| Crystal | Symmetry | Case | Functional | Remark | Result |
|---|---|---|---|---|---|
| Si(100)-(2×1), with one F on each dimer atom | - | Al atom (in C5H13AlO; bonded to 2 C and O, and to F of the surface) of reacted AlMe2(OiPr) (turned into C5H13AlFO (with F from the slab, on Si)), coverage 0.85 per nm² | PBEsol ΔSCF on r2SCAN+rVV10 geometries | its lab check passed, but had no case like this; its calibration, in a metal, may not carry over; other products may be lower | core-level Al 2p3/2 binding energy (from the vacuum level of the adsorbate-free surface, calibrated to one measured line) 79.03 eV |
| C49 TiSi2 | Cmcm | - | r2SCAN + Boltzmann transport | this method missed its lab check | phonon-limited resistivity at 673 K (along a) 35.1 μΩ cm; phonon-limited resistivity at 673 K (along b) 95.9 μΩ cm; phonon-limited resistivity at 673 K (along c) 33.9 μΩ cm; phonon-limited resistivity at 673 K (averaged over directions) 43.9 μΩ cm |
| P42/nmc Hf₀.₅Zr₀.₅O₂ containing 12.5 cation% La, 6.25 cation% Ce and compensating vacancies on 3.12% of O sites | - | fully relaxed Hf₁₃Zr₁₃La₄Ce₂O₆₂ supercell, one special quasi-random structure | LDA | not checked against measurements; the tetragonal cell is distorted, and is tetragonal only on average | mean optical permittivity 5.46 |
| an isolated pair of neutral Ne and Pd atoms | - | lowest electronic state found | scalar-relativistic r2SCAN | - | highest occupied orbital energy (0.2 Å apart) -4.87 eV; highest occupied orbital energy (0.25 Å apart) -4.13 eV; highest occupied orbital energy (0.3 Å apart) -4.17 eV; highest occupied orbital energy (0.35 Å apart) -4.38 eV; highest occupied orbital energy (0.4 Å apart) -4.79 eV; highest occupied orbital energy (0.45 Å apart) -6.52 eV |